crystal & symmetry & theory & total magnetic moment per atom [Bohr magnetons per atom] \\
\hline
Bi$_{5}$V$_{2}$O$_{12}$ & C2 & r2SCAN+U & 0.00 \\
Ag$_{2}$NiVS$_{4}$ & P$\bar{4}$2m & r2SCAN & 0.00 \\
Sr$_{4}$MnTiO$_{8}$ & Cmmm & r2SCAN+U & 0.00 \\
Cr$_{3}$MoSe$_{8}$ & Pm & r2SCAN+rVV10 & 0.00 \\
Sr2CoO2Cl2 & I4/mmm & r2SCAN+U & 0.00 \\
Ba$_{3}$FeO$_{5}$ & Pnma & r2SCAN+U & 0.00 \\
tetragonal Ba2YCu3O6 & P4/mmm & r2SCAN & 0.00 \\
Na$_{2}$MnCl$_{4}$ & Pbam & r2SCAN+U & 0.00 \\
MnGeO$_{4}$ & Cmmm & r2SCAN+U & 0.00 \\
LiPdAlF6 & P-31c & r2SCAN & 0.00 \\
Ca2AlCrO5 & Ima2 & r2SCAN+U & 0.00 \\
MgMnGa$_{4}$Se$_{8}$ & P$\bar{4}$ & r2SCAN+rVV10 & 0.00 \\